Computed values

We ran r2SCAN+rVV10 on PdGeO₄ (C2/m, No. 12) (absolute temperature 600 K) and found that its κL is 26 W/mK, its lattice thermal conductivity without isotope scattering is 27 W/mK, its κph with boundary scattering for 100 nm grains is 16 W/mK, its thermal diffusivity due to phonons is 7.6 mm²/s, its ρc_v is 3.40 MJ/(m³ K) and its specific-heat-weighted anharmonic phonon linewidth in percent of frequency is 1.7.
When YSc(BO₃)₂ (R3̄, No. 148) (absolute temperature 600 K) is calculated with r2SCAN, the κL is 4.5 W/mK, the lattice thermal conductivity without isotope scattering is 4.6 W/mK, the κph with boundary scattering for 100 nm grains is 3.6 W/mK, the thermal diffusivity due to phonons is 1.4 mm²/s, the ρc_v is 3.23 MJ/(m³ K) and the specific-heat-weighted anharmonic phonon linewidth in percent of frequency is 3.6.
When Ba₃AlHO₄ (Pnma, No. 62) (absolute temperature 300 K) is calculated with r2SCAN, the phonon thermal conductivity along the a axis is 1.9 W/mK, the κL,b is 1.8 W/mK and the c-axis lattice thermal conductivity is 1.8 W/mK.
We ran r2SCAN on CuF₃ (P6₃22, No. 182) (absolute temperature 600 K) and found that its κL is 7.0 W/mK, its lattice thermal conductivity without isotope scattering is 7.1 W/mK, its κph with boundary scattering for 100 nm grains is 5.5 W/mK, its thermal diffusivity due to phonons is 1.9 mm²/s, its ρc_v is 3.75 MJ/(m³ K) and its specific-heat-weighted anharmonic phonon linewidth in percent of frequency is 2.5.
When La₂TeS₂ (P3̄m1, No. 164) (absolute temperature 300 K) is calculated with r2SCAN+rVV10, the phonon thermal conductivity along the a axis is 4.6 W/mK, the κL,b is 4.6 W/mK and the c-axis lattice thermal conductivity is 5.4 W/mK.
When TlCrP₂O₇ (P2₁/c, No. 14) (absolute temperature 600 K) is calculated with r2SCAN+U, the phonon thermal conductivity along the a axis is 1.0 W/mK, the κL,b is 1.0 W/mK and the c-axis lattice thermal conductivity is 1.3 W/mK.
We ran r2SCAN+rVV10 on La₂MgS₄ (Pnma, No. 62) (absolute temperature 300 K) and found that its phonon thermal conductivity along the a axis is 1.7 W/mK, its κL,b is 3.2 W/mK and its c-axis lattice thermal conductivity is 2.6 W/mK.
When Hf₂ON₂ (I4/mmm, No. 139) (absolute temperature 300 K) is calculated with r2SCAN, the phonon thermal conductivity along the a axis is 30 W/mK, the κL,b is 30 W/mK and the c-axis lattice thermal conductivity is 19 W/mK.
When Sr₃MnN₃ (Cmcm, No. 63) (absolute temperature 600 K) is calculated with r2SCAN, the κL is 2.0 W/mK, the lattice thermal conductivity without isotope scattering is 2.0 W/mK, the κph with boundary scattering for 100 nm grains is 1.6 W/mK, the thermal diffusivity due to phonons is 0.92 mm²/s, the ρc_v is 2.20 MJ/(m³ K) and the specific-heat-weighted anharmonic phonon linewidth in percent of frequency is 5.3.
We ran r2SCAN on Mg₂InPN₄ (Pmn2₁, No. 31) (absolute temperature 300 K) and found that its phonon thermal conductivity along the a axis is 33 W/mK, its κL,b is 25 W/mK and its c-axis lattice thermal conductivity is 34 W/mK.
When Mn₄SiO₇ (P6₃, No. 173) (absolute temperature 300 K) is calculated with r2SCAN+U, the phonon thermal conductivity along the a axis is 3.1 W/mK, the κL,b is 3.1 W/mK and the c-axis lattice thermal conductivity is 6.6 W/mK.
When BaMn₂(P₂O₇)₂ (P1̄, No. 2) (absolute temperature 600 K) is calculated with r2SCAN+U, the phonon thermal conductivity along the a axis is 2.1 W/mK, the κL,b is 2.1 W/mK and the c-axis lattice thermal conductivity is 1.3 W/mK.
We ran r2SCAN on MoCr2Si6 (C222) (at 600 K) and found that its κL is 9.2 W/mK, its lattice thermal conductivity without isotope scattering is 9.4 W/mK, its κph with boundary scattering for 100 nm grains is 7.1 W/mK, its thermal diffusivity due to phonons is 2.9 mm²/s, its ρc_v is 3.22 MJ/(m³ K) and its specific-heat-weighted anharmonic phonon linewidth in percent of frequency is 0.94.
We ran r2SCAN on ZnSeO3 (Pbca) (at 300 K) and found that its κL is 2.4 W/mK, its lattice thermal conductivity without isotope scattering is 2.5 W/mK, its κph with boundary scattering for 100 nm grains is 1.9 W/mK, its thermal diffusivity due to phonons is 1.0 mm²/s, its ρc_v is 2.36 MJ/(m³ K) and its specific-heat-weighted anharmonic phonon linewidth in percent of frequency is 3.1.
We ran r2SCAN+rVV10 on 2H-WS₂ (P6₃/mmc, No. 194) (absolute temperature 600 K) and found that its phonon thermal conductivity along the a axis is 94 W/mK, its κL,b is 94 W/mK and its c-axis lattice thermal conductivity is 1.9 W/mK.
We ran r2SCAN+U on FeVF6 (R-3) (at 300 K) and found that its phonon thermal conductivity along the a axis is 6.5 W/mK, its κL,b is 6.5 W/mK and its c-axis lattice thermal conductivity is 9.6 W/mK.